Simulation summary

| compound | symmetry | functional | remark | E_form [eV per atom] |
|---|---|---|---|---|
| ZrLa₂CaO₆ | No. 146 | GAM | - | -2.98 |
| Mg2GeSiO6 | Cc | DFT-LDA | doubtful: it includes the strain energy of another functional's geometry | -2.77 |
| Pt6GeSi2 | Cmcm | AM05 | doubtful: it includes the strain energy of another functional's geometry | -0.56 |
| VTlF₈ | No. 38 | PET-MAD-S 1.6 (machine-learned potential) | - | -2.54 |
| MoCu | Pmma | optB88-vdW | doubtful: it includes the strain energy of another functional's geometry | 0.24 |
| Cu₂LiSc₂ | No. 139 | vdW-DF-cx | doubtful: it includes the strain energy of another functional's geometry | -0.06 |
| Ag₅Pt₃ | No. 123 | DFT (PBEsol) | - | 0.01 |
| IrRbS₂ | No. 164 | TM | - | -0.72 |
| LiSe₈ | No. 8 | LAK | doubtful: it includes the strain energy of another functional's geometry | 0.00 |
| ordered Zr₀.₈Ti₀.₂S | No. 12 | SevenNet-0 (machine-learned potential) | - | -1.39 |
| MnRhNi6 | Fmmm | DFT (PBEsol) | - | -0.01 |
| PbSn₄Te₅ | No. 139 | r2SCAN meta-GGA | - | -0.31 |